Computed values

Task: estimate the DD-r²SCANH result for P_{S} (next to 2 In and 1 Sc) in ScInS₃ (Cc) (1 in 18) (remark: doubtful).
Answer: theoretical largest eigenvalue gap in the neighborhood of the Fermi level 1.776 eV

Task: estimate the GGA-PBEsol result for the (001) surface of SrTcO3 (C2/m) (8.2 Å film).
Answer: ionization energy 3.99 eV

Q: What does r²SCAN give for neutral Zr_{Hf} in HfZr₂MoC₄ (R3m) (32-atom cell, from the pure elements) (remark: doubtful: the cells may differ in a second way, such as a distortion that only some of them made, so their differences needn't come from the stated change)?
A: The defect formation enthalpy ΔHf is 0.04 eV.

Task: estimate the PET-OMat-S (machine-learned potential) result for Fe5Sb2As2 (Imm2).
Answer: G_VRH 49.94 GPa, Young's modulus E in the Hill approximation 126.1 GPa, highest Γ-point phonon frequency of the simulation cell 283.3 cm-1, mixing enthalpy with respect to Imm2 Fe₅Sb₄ and Imm2 Fe₅As₄ 72.45 meV atom⁻¹, VRH Poisson's ratio 0.262 and vL (polycrystal) 4.395 km/s

Task: estimate the PBE0-1/3 result for Al₄Se₅S (Cm) (remark: doubtful: it includes the strain energy of another functional's geometry).
Answer: mixing enthalpy with respect to Imm2 Al₂S₃ and Imm2 Al₂Se₃ 1.443 meV atom⁻¹

Q: What does GGA-PBEsol give for Mn₂IrAl (F-43m) (remark: doubtful; without LO-TO splitting)?
A: The highest-frequency Γ mode without LO–TO splitting is 354 cm-1.

Q: What does GGA-PBEsol give for Ta₂W(001) surface (I4/mmm) (4.9 Å film)?
A: The electron work function is 3.73 eV.

Q: What does r²SCAN give for Cu₂InSeS₂ (Cc)?
A: The mean density of states in a window of roughly ±0.4 eV centred on EF is 0.477 states/eV per atom.

Task: estimate the r²SCAN result for Y₄InSnC₂(11-20) surface (P-6m2) (8.9 Å film) (remark: doubtful).
Answer: mean density of states in a window of roughly ±0.2 eV centred on EF 0.451 states/eV per atom

Task: estimate the HSE result for IrPt₃Sb₈(0001) surface (R-3) (7.5 Å film).
Answer: theoretical band-gap energy 0.00 eV

Task: estimate the PET-OMat-S+D3(BJ) (machine-learned potential) result for Cu₂SiSeTe₂ (Cmc2₁).
Answer: enthalpy of formation -0.06 eV per atom

Task: estimate the MGGAC result for neutral v_{Br} (site 1 of 3) in Li₃Tl₂Br₅ (C2/m) (30-atom cell).
Answer: theoretical largest eigenvalue gap in the neighborhood of the Fermi level 2.573 eV and theoretical highest occupied to lowest unoccupied eigenvalue gap 0.482 eV

Q: What does MS-B86bl give for TiAgAl₂(110) surface (P4mm) (8.4 Å film)?
A: The electron work function is 3.96 eV.

Q: What does HISS give for Ni_{Al} (next to 9 Al and 3 Mo) in MoAl₅ (R-3c) (1 in 40)?
A: The mean density of states in a window of roughly ±0.4 eV centred on EF is 0.134 states/eV per atom.

Q: What does r²SCAN+SOC give for vanadium aluminum carbide MAX phase (P6₃/mmc)?
A: The mean density of states in a window of roughly ±0.4 eV centred on EF is 0.537 states/eV per atom.

Q: What does GGA-PBEsol give for a (110)-cut slab of VFeGa (about 10 Å thick, with Al for the outermost Ga)?
A: The average nearest-neighbor distance is 2.351 angstrom, the thickness d from the bottommost to the topmost atom is 8.529 angstrom and the minimum distance d_min from a substitution site to any atom in the rest of the slab is 2.544 angstrom.

Q: What does HSE give for neutral v_{In} (site 1 of 4) in In₄Ga₂PAs₅ (P1) (36-atom cell)?
A: The theoretical largest eigenvalue gap in the neighborhood of the Fermi level is 0.523 eV and the theoretical highest occupied to lowest unoccupied eigenvalue gap is 0.000 eV.

Task: estimate the r²SCAN result for neutral Si_{Ru} (site 1 of 3) in Ta₂Ru₃Si₂ (R3m) (28-atom cell).
Answer: average nearest-neighbor outward relaxation at the defect site -0.011 angstrom and maximum change in position of a host atom 0.196 angstrom

Task: estimate the GGA-PBEsol result for an ultrathin sheet of ZrS₂I₂.
Answer: ionization energy 6.06 eV

Task: estimate the PBEsol+DMFT result for V₃Te₂ (Fmmm).
Answer: largest persistent d-electron local moment in the paramagnet 0.226 Bohr magnetons, largest instantaneous d-shell moment m_inst 1.939 Bohr magnetons and m*/m_band 1.305

Task: estimate the r²SCAN result for Al_{Si} (site 10 of 10) in Sn₂Si₅ (P1) (1 in 20).
Answer: mean density of states in a window of roughly ±0.4 eV centred on EF 0.117 states/eV per atom

Q: What does HSE give for Cu substituting for Zn (site 3 of 3) in Ag2CdZn3Ga2S8 (P1) (1 in 6)?
A: The theoretical largest eigenvalue gap in the neighborhood of the Fermi level is 1.582 eV, the theoretical highest occupied to lowest unoccupied eigenvalue gap is 0.775 eV, the M_tot per cell is 1 Bohr magnetons and the largest atomic spin magnetic moment is 0.505 Bohr magnetons.

Task: estimate the mBEEF result for SrIrCuZn(11-20) surface (R3m) (4.3 Å film).
Answer: mean density of states in a window of roughly ±0.2 eV centred on EF 0.506 states/eV per atom

Q: What does WC give for Ag₂TlAsS₄(001) surface (I222) (12.1 Å film)?
A: The theoretical lowest direct bandgap is 1.297 eV.